Simulation summary

monoclinic ZrO2 (P21/c), C on O's site next to F on O's site, charge 0, spin 1/2, on the O site with 4 Zr at a mean 2.21 Å and the O site with 3 Zr at a mean 2.09 Å, about C1 symmetry, nucleus: Zr with 5 O at 2.03 to 2.30 Å, 1 C at 2.20 Å and 1 F at 2.35 Å, 2.2 Å from the atom with the most spin by r²SCAN on HSE06 geometries (remark: this charge is never the stable one; the isotropic part lacks core polarization; in a test radical the isotropic part was over 25% off the all-electron value) => ⁹¹Zr dipolar hyperfine term T (A∥ = a_iso + 2T) -6.22 MHz